Simulation summary

- S1 Se1 Sn1 [P6$_3$mc], fixed MoSSe cell: PBE+D3(BJ) mean nearest-neighbor separation 2.637 Å, mean Sn-site bond distance (CN = 6) 2.684 Å
- Mo1 Te2, free-standing 2D crystal, under an in-plane biaxial strain of -1.5%: DFT-PBEsol mean nearest-neighbor separation 2.704 Å, vertical distance between the top and bottom atoms 4.137 Å, min. Te–1NN distance 2.670 Å, longest Te bond length in the first coordination shell 2.779 Å
- Ta2TiC3 [P-3m1], -3.6% uniaxial strain along [0001], other dimensions held: DFT-PBE mean nearest-neighbor separation 2.185 Å, min. Ti–1NN distance 2.172 Å, longest Ti bond length in the first coordination shell 2.172 Å
- cubic SrTiO$_3$ [Pm$\bar{3}$m], fixed BaTiO$_3$ cell: DFT-PBE mean nearest-neighbor separation 2.177 Å, mean Sr-site bond distance (CN = 12) 2.844 Å
- Ga1 Ni6 Sn1 [P$\bar{6}$m2], (0001)-plane biaxial strain: +3.6%, cell clamped out of plane: DFT-PBE mean nearest-neighbor separation 2.578 Å, min. Ni–1NN distance 2.544 Å, longest Ni bond length in the first coordination shell 2.857 Å
- F1 V2 [Fmmm], fixed Ta$_2$F cell: DFT-PBEsol mean nearest-neighbor separation 2.060 Å, V-site bond distance averaged over the first neighbor shell 2.060 Å
- As1 In2 P1 [R3m], fixed In$_2$PSb cell: DFT-PBE mean nearest-neighbor separation 2.705 Å, mean As-site bond distance (CN = 4) 2.756 Å
- Ag1 Al1 [Pm], (001)-plane biaxial strain: +3%, cell clamped out of plane: DFT-r2SCAN mean nearest-neighbor separation 2.815 Å, min. Ag–1NN distance 2.751 Å, longest Ag bond length in the first coordination shell 3.023 Å
- Cr1 Mo1 O5 S1 [Pm], (001)-plane biaxial strain: -1.5%, cell clamped out of plane: PBE+D3(BJ) mean nearest-neighbor separation 1.722 Å, min. S–1NN distance 1.997 Å, longest S bond length in the first coordination shell 1.997 Å
- Bi1 Sb1 Se1 Te2, free-standing 2D crystal, ΔL/L$_0$ = +3.2% along the in-plane direction orthogonal to a shortest lattice vector, other dimensions clamped: DFT-PBE mean nearest-neighbor separation 3.047 Å, vertical distance between the top and bottom atoms 7.077 Å, min. Bi–1NN distance 3.066 Å, longest Bi bond length in the first coordination shell 3.140 Å
- Ga6 N1 P5 [C222], (001)-plane biaxial strain: +2.4%, cell clamped out of plane: DFT-PBE mean nearest-neighbor separation 2.273 Å, min. P–1NN distance 2.376 Å, longest P bond length in the first coordination shell 2.439 Å
- Cs2 F4 I2 Pd1 [C2/m], (010)-plane biaxial strain: +2.4%, cell clamped out of plane: DFT-PBE mean nearest-neighbor separation 2.405 Å, min. I–1NN distance 2.869 Å, longest I bond length in the first coordination shell 3.097 Å
- MoTaS4 [P-6m2], on the lattice of MoReS4: PBE+D3(BJ) mean nearest-neighbor separation 2.413 Å, mean Ta-site bond distance (CN = 6) 2.432 Å
- NaIn3 [Pm-3m], on the lattice of NaPb3: DFT-PBEsol mean nearest-neighbor separation 3.429 Å, mean In-site bond distance (CN = 12) 3.429 Å
- In5GaSb6 [C2/m], +2.4% shear strain between [010] and [001]: DFT-r2SCAN mean nearest-neighbor separation 2.962 Å, min. In–1NN distance 2.993 Å, longest In bond length in the first coordination shell 3.098 Å
- S2 Se2 Sn1 V1, free-standing 2D crystal, fixed TaSnS$_2$Se$_2$ cell: DFT-PBE mean nearest-neighbor separation 2.511 Å, vertical distance between the top and bottom atoms 3.128 Å, mean V-site bond distance (CN = 6) 2.470 Å
- Al1 Mg2 Mn3 Se8 [R$\bar{3}$m], (11$\bar{2}$0)-plane biaxial strain: +2%, cell clamped out of plane: DFT-PBEsol mean nearest-neighbor separation 2.578 Å, min. Mn–1NN distance 2.574 Å, longest Mn bond length in the first coordination shell 2.591 Å
- SrFe2TiO6 [R32], on the lattice of SrAl2TiO6: DFT-PBEsol mean nearest-neighbor separation 1.908 Å, mean Fe-site bond distance (CN = 6) 1.921 Å
- Os1 P1 Sb1 [Pmn2$_1$], fixed OsPAs cell: DFT-PBE mean nearest-neighbor separation 2.323 Å, mean Sb-site bond distance (CN = 4) 2.551 Å
- FeCl2 [C2/m], on the lattice of CuCl2: rev-vdW-DF2 mean nearest-neighbor separation 2.404 Å, mean Fe-site bond distance (CN = 4) 2.404 Å
- Mo1 Se1 Te1, free-standing 2D crystal, under an in-plane biaxial strain of +3%: DFT-PBEsol mean nearest-neighbor separation 2.607 Å, vertical distance between the top and bottom atoms 3.399 Å, min. Te–1NN distance 2.713 Å, longest Te bond length in the first coordination shell 2.713 Å
- LaYAl2O6 [Imm2], +1.5% biaxial strain in the (001) plane, other dimensions held: DFT-PBE mean nearest-neighbor separation 2.016 Å, min. O–1NN distance 1.929 Å, longest O bond length in the first coordination shell 1.981 Å
- PbHf2SiO8 [Imm2], on the lattice of SnHf2SiO8: DFT-PBEsol mean nearest-neighbor separation 1.895 Å, mean Pb-site bond distance (CN = 6) 2.134 Å
- Pb5SeTe4 [R-3m], -4.5% uniaxial strain along [11-20], other dimensions held: DFT-PBEsol mean nearest-neighbor separation 3.100 Å, min. Pb–1NN distance 3.002 Å, longest Pb bond length in the first coordination shell 3.214 Å